crystal	system	functional	remark	principal ⁶⁹Ga hyperfine value (smallest in size) [MHz]	principal ⁶⁹Ga hyperfine value (middle in size) [MHz]	principal ⁶⁹Ga hyperfine value (largest in size) [MHz]
alpha-GaN	Fe(Ga)–As(N) pair, charge +1, spin 2, about C3v symmetry, nucleus: Ga with 3 N at 1.92 to 1.93 Å and 1 As at 2.32 Å, 3.83 Å from the atom with the most spin, mean of 3 alike	hybrid DFT (HSE06)	may be spin-contaminated; the isotropic part lacks core polarization	7.34	7.53	9.81